Within DFT-r2SCAN, Ge4InLa4Rh (C2/m, no. 12) is found to have a lanthanum 5d density of states at the Fermi energy per eV per lanthanum atom of 0.64, a lanthanum 4f density of states at the Fermi energy per eV per lanthanum atom of 0.075, a rhodium 4d density of states at the Fermi energy per eV per rhodium atom of 0.66, an indium 5s density of states at the Fermi energy per eV per indium atom of 0.15, an indium 5p density of states at the Fermi energy per eV per indium atom of 0.21 and a germanium 4s density of states at the Fermi energy per eV per germanium atom of 0.029.
ordered Hf0.5Zr1.5C (P-3m1, no. 164) was studied in DFT-r2SCAN, where its hafnium 5d density of states at the Fermi energy per eV per hafnium atom equals 0.60, its zirconium 4d density of states at the Fermi energy per eV per zirconium atom equals 0.71 and its carbon 2p density of states at the Fermi energy per eV per carbon atom equals 0.10.
Tl3Mn2ScTe6 (C2/m) was studied in r2SCAN+rVV10, where its thallium 6s density of states at the Fermi energy per eV per thallium atom equals 0.10, its thallium 6p density of states at the Fermi energy per eV per thallium atom equals 0.10, its manganese 3d density of states at the Fermi energy per eV per manganese atom equals 0.28, its scandium 3d density of states at the Fermi energy per eV per scandium atom equals 0.20, its tellurium 5s density of states at the Fermi energy per eV per tellurium atom equals 0.012 and its tellurium 5p density of states at the Fermi energy per eV per tellurium atom equals 0.52.
MoRu4Zr5 (P4/mmm, no. 123) was studied in DFT-r2SCAN, where its zirconium 4d density of states at the Fermi energy per eV per zirconium atom equals 0.30, its molybdenum 4d density of states at the Fermi energy per eV per molybdenum atom equals 1.46 and its ruthenium 4d density of states at the Fermi energy per eV per ruthenium atom equals 0.24.
Ga2In2Sc5 (Cmce, no. 64) was studied in DFT-r2SCAN, where its scandium 3d density of states at the Fermi energy per eV per scandium atom equals 1.05, its indium 5s density of states at the Fermi energy per eV per indium atom equals 0.034, its indium 5p density of states at the Fermi energy per eV per indium atom equals 0.53, its gallium 4s density of states at the Fermi energy per eV per gallium atom equals 0.011 and its gallium 4p density of states at the Fermi energy per eV per gallium atom equals 0.18.
Within DFT-r2SCAN, CoCuScZr (F-43m, no. 216) is found to have a scandium 3d density of states at the Fermi energy per eV per scandium atom of 0.57, a zirconium 4d density of states at the Fermi energy per eV per zirconium atom of 0.82, a cobalt 3d density of states at the Fermi energy per eV per cobalt atom of 0.25 and a copper 3d density of states at the Fermi energy per eV per copper atom of 0.15.
CuO6RhSr2 (I4/m, no. 87) was studied in DFT-r2SCAN, where its strontium 4d density of states at the Fermi energy per eV per strontium atom equals 0.029, its copper 3d density of states at the Fermi energy per eV per copper atom equals 0.34, its rhodium 4d density of states at the Fermi energy per eV per rhodium atom equals 0.68 and its oxygen 2p density of states at the Fermi energy per eV per oxygen atom equals 0.14.
Within DFT-r2SCAN, Au5Ba2Sn3 (Ibam, no. 72) is found to have a barium 5d density of states at the Fermi energy per eV per barium atom of 0.55, a gold 5d density of states at the Fermi energy per eV per gold atom of 0.10, a tin 5s density of states at the Fermi energy per eV per tin atom of 0.051 and a tin 5p density of states at the Fermi energy per eV per tin atom of 0.62.
Ga3PtSr2 (Fmmm, no. 69) was studied in DFT-r2SCAN, where its strontium 4d density of states at the Fermi energy per eV per strontium atom equals 0.42, its platinum 5d density of states at the Fermi energy per eV per platinum atom equals 0.22, its gallium 4s density of states at the Fermi energy per eV per gallium atom equals 0.058 and its gallium 4p density of states at the Fermi energy per eV per gallium atom equals 0.62.
AgCa2Zn (P4/mmm, no. 123) was studied in DFT-r2SCAN, where its calcium 3d density of states at the Fermi energy per eV per calcium atom equals 0.72, its silver 4d density of states at the Fermi energy per eV per silver atom equals 0.033 and its zinc 3d density of states at the Fermi energy per eV per zinc atom equals 0.006.
BiSn3Te6 (P21/m, no. 11) was studied in r2SCAN+rVV10, where its bismuth 6s density of states at the Fermi energy per eV per bismuth atom equals 0.028, its bismuth 6p density of states at the Fermi energy per eV per bismuth atom equals 0.072, its tin 5s density of states at the Fermi energy per eV per tin atom equals 0.17, its tin 5p density of states at the Fermi energy per eV per tin atom equals 0.048, its tellurium 5s density of states at the Fermi energy per eV per tellurium atom equals 0.006 and its tellurium 5p density of states at the Fermi energy per eV per tellurium atom equals 0.26.
Within DFT-r2SCAN, O6PdRuSr (P312, no. 149) is found to have a strontium 4d density of states at the Fermi energy per eV per strontium atom of 0.043, a palladium 4d density of states at the Fermi energy per eV per palladium atom of 0.19, a ruthenium 4d density of states at the Fermi energy per eV per ruthenium atom of 0.96 and an oxygen 2p density of states at the Fermi energy per eV per oxygen atom of 0.26.
Zr2Rh4Zn3 (C2/m) was studied in DFT-r2SCAN, where its zirconium 4d density of states at the Fermi energy per eV per zirconium atom equals 0.48, its rhodium 4d density of states at the Fermi energy per eV per rhodium atom equals 0.41 and its zinc 3d density of states at the Fermi energy per eV per zinc atom equals 0.007.
Mn3TaV2 (P4/mmm, no. 123) was studied in DFT-r2SCAN, where its tantalum 5d density of states at the Fermi energy per eV per tantalum atom equals 0.49, its vanadium 3d density of states at the Fermi energy per eV per vanadium atom equals 0.32 and its manganese 3d density of states at the Fermi energy per eV per manganese atom equals 0.27.
Cs3AcTh2Te6 (C2/m) was studied in r2SCAN+rVV10, where its actinium 6d density of states at the Fermi energy per eV per actinium atom equals 1.32, its actinium 5f density of states at the Fermi energy per eV per actinium atom equals 0.069, its thorium 6d density of states at the Fermi energy per eV per thorium atom equals 1.54, its thorium 5f density of states at the Fermi energy per eV per thorium atom equals 0.50, its tellurium 5s density of states at the Fermi energy per eV per tellurium atom equals 0.004 and its tellurium 5p density of states at the Fermi energy per eV per tellurium atom equals 0.092.
Within DFT-r2SCAN, Ca2Rh5Sn4 (Fmmm) is found to have a calcium 3d density of states at the Fermi energy per eV per calcium atom of 0.19, a rhodium 4d density of states at the Fermi energy per eV per rhodium atom of 0.42, a tin 5s density of states at the Fermi energy per eV per tin atom of 0.046 and a tin 5p density of states at the Fermi energy per eV per tin atom of 0.32.